| Crystal | Symmetry | System | Method | Average outward breathing displacement of the defect's nearest neighbours [angstrom] | Maximum host-atom displacement [angstrom] |
|---|---|---|---|---|---|
| monoclinic ordered TiSi₀.₇₅Ge₀.₂₅ | P2/m, #10 | neutral vacant Si site (site 1 of 3), 32-atom cell | PBEsol | -0.017 | 0.105 |
| trigonal InAl₂Sb₃ | P3m1, #156 | neutral vacant Al site (site 2 of 2), 24-atom cell | PBEsol | -0.284 | 0.385 |
| trigonal Ga₃Al₃As₅Sb | P3m1, #156 | neutral vacant Ga site (site 3 of 3), 36-atom cell | PBE | -0.217 | 0.271 |
| Zn6S5Se | P3m1 | neutral Zn vacancy (site 6 of 6), 36-atom cell | PBEsol | -0.065 | 0.111 |
| monoclinic WSeTe | Cm, #8 | neutral vacant Te site (site 2 of 4), 24-atom cell | rVV10 | -0.126 | 0.150 |
| trigonal In₃PAs₂ | P3m1, #156 | neutral P on the As site (site 1 of 2), 24-atom cell | PBE | -0.061 | 0.070 |
| trigonal ordered W₀.₅Mo₀.₅STe | P3m1, #156 | neutral vacant Mo site, 24-atom cell | rev-vdW-DF2 | -0.048 | 0.157 |
| NiAs-type SnCu | P6₃/mmc, #194 | neutral vacant Cu site, 32-atom cell | LDA | -0.067 | 0.087 |
| rhombohedral ordered LiTa₀.₅Nb₀.₅O₃ | R3, #146 | neutral vacant O site (site 1 of 2), 40-atom cell | PBEsol | 0.053 | 0.130 |
| tetragonal VIr₃ | I4/mmm, #139 | neutral Ir on the vanadium site, 32-atom cell | r2SCAN | 0.025 | 0.032 |
| Mg2SnGeO6 | R3 | neutral Sn-on-Ge antisite, 40-atom cell | PBEsol | 0.124 | 0.163 |
| monoclinic ordered HfSnS₁.₅Se₂.₅ | Pm, #6 | neutral vacant S site (site 2 of 3), 24-atom cell | r²SCAN+D3(BJ) | 0.077 | 0.450 |
| tetragonal Cu₄NH | P4̄2m, #111 | neutral vacant N site, under +1.2% of biaxial strain in the (001) plane, 24-atom cell | PBEsol | -0.299 | 0.300 |
| Ba2SrTi3O9 | Pm | neutral Ti vacancy (site 1 of 2), 30-atom cell | PBEsol | 0.168 | 0.291 |
| monoclinic In₅Ga₂P₇ | Cm, #8 | neutral Ga on the P site (site 2 of 4), 28-atom cell | PBEsol | 0.061 | 0.141 |
| SnSi4C5 | R3m | neutral C-on-Si antisite (site 3 of 4), 40-atom cell | PBEsol | -0.195 | 0.255 |